DFT results

amorphous SiO2 surface bearing 4.1 OH groups per nm², reaction Mo(CO)6 → Mo(CO)5* + CO at a full inhibitor layer of (dimethylamino)trimethylsilane (bound by SiMe3(NMe2) + H* → SiC3H9* + C2H7N; 2.8 per nm²), less one molecule per cell,, cell footprint 1.45 nm² by ωB97M-V//r²SCAN+rVV10 (remark: not checked against measurements; one patch of a glass that a learned potential made; the slab has a lower form) → transition-state energy referenced to the reactants at infinite separation 0.64 eV, surface reaction barrier starting from the adsorbed state 1.30 eV, transition-state destabilization by the inhibitor (positive if raised), inhibited minus uninhibited surface at their respective best sites 0.42 eV, ΔE, separated reactants → adsorbed products 0.30 eV, overall energy change of reaction from isolated reactants to isolated products 0.50 eV